Calculated properties

1. fluorine-terminated m-HfO2(001) with a bridging F density of 7.6 nm⁻², Hf atom (bonded to 4 Cl, and to O and F of the surface) of intact adsorbed HfCl4, adsorbed at a surface density of 0.95 × 10¹⁴ per cm²: PBEsol ΔSCF on r2SCAN+rVV10 geometries (remark: not checked against measurements; one of several forms of this termination; the surface is metastable, as it has a lower form; less sure for a transition metal in a compound) Hf 4f7/2 BE shift from Hf with 4 bonded Cl neighbors in HfCl4 vapor -1.29 eV